Relaxed structures from a DFT study of the reaction Zn(C2H5)2* → Zn(C2H5)* + C2H5* on Ru(0001) precovered with 15.7 Zn per nm²

They can include metastable forms and reference structures, such as a clean host or a free molecule. Learned potentials proposed many of the starting structures, and made any amorphous part.

A slab (Ru64Zn16), relaxed in rev-vdW-DF2 with the first 32 atoms held:
80
Lattice="10.8425 0 0 -5.4212 9.3898 0 0 0 27.5" pbc="T T F"
Ru 0 1.565 6
Ru 2.711 1.565 6
Ru 5.421 1.565 6
Ru 8.132 1.565 6
Ru -1.355 3.912 6
Ru 1.355 3.912 6
Ru 4.066 3.912 6
Ru 6.777 3.912 6
Ru -2.711 6.26 6
Ru 0 6.26 6
Ru 2.711 6.26 6
Ru 5.421 6.26 6
Ru -4.066 8.607 6
Ru -1.355 8.607 6
Ru 1.355 8.607 6
Ru 4.066 8.607 6
Ru 1.355 0.783 8.138
Ru 4.066 0.783 8.138
Ru 6.777 0.783 8.138
Ru 9.487 0.783 8.138
Ru 0 3.13 8.138
Ru 2.711 3.13 8.138
Ru 5.421 3.13 8.138
Ru 8.132 3.13 8.138
Ru -1.355 5.477 8.138
Ru 1.355 5.477 8.138
Ru 4.066 5.477 8.138
Ru 6.777 5.477 8.138
Ru -2.711 7.825 8.138
Ru 0 7.825 8.138
Ru 2.711 7.825 8.138
Ru 5.421 7.825 8.138
Ru 0.008 1.56 10.258
Ru 2.718 1.56 10.258
Ru 5.429 1.56 10.258
Ru 8.14 1.56 10.258
Ru -1.347 3.908 10.258
Ru 1.363 3.908 10.258
Ru 4.074 3.908 10.258
Ru 6.784 3.908 10.258
Ru -2.703 6.255 10.258
Ru 0.008 6.255 10.258
Ru 2.718 6.255 10.258
Ru 5.429 6.255 10.258
Ru -4.058 8.603 10.258
Ru -1.347 8.603 10.258
Ru 1.363 8.603 10.258
Ru 4.074 8.603 10.258
Ru 1.361 0.779 12.356
Ru 4.072 0.779 12.356
Ru 6.783 0.779 12.356
Ru 9.493 0.779 12.356
Ru 0.006 3.126 12.356
Ru 2.717 3.126 12.356
Ru 5.427 3.126 12.356
Ru 8.138 3.126 12.356
Ru -1.349 5.474 12.355
Ru 1.361 5.474 12.356
Ru 4.072 5.474 12.356
Ru 6.783 5.474 12.356
Ru -2.705 7.821 12.356
Ru 0.006 7.821 12.356
Ru 2.717 7.821 12.356
Ru 5.427 7.821 12.356
Zn 0.002 6.259 14.55
Zn 0.002 1.564 14.55
Zn 2.713 1.564 14.55
Zn 5.423 1.564 14.55
Zn 8.134 1.564 14.55
Zn -1.353 3.912 14.55
Zn 1.357 3.912 14.55
Zn 4.068 3.912 14.55
Zn 6.779 3.911 14.55
Zn -2.708 6.259 14.55
Zn 2.712 6.259 14.55
Zn 5.423 6.259 14.55
Zn -4.064 8.606 14.55
Zn -1.353 8.606 14.55
Zn 1.357 8.606 14.55
Zn 4.068 8.606 14.55
